{"formula": "cubic Mo3Hg", "sg": "Pm-3n", "xc": "PBEsol+DMFT", "largest lasting moment of a d shell in the paramagnet [μB]": 0.030, "largest instantaneous moment of a d shell [μB]": 1.784, "mass enhancement of the quasiparticles": 1.123}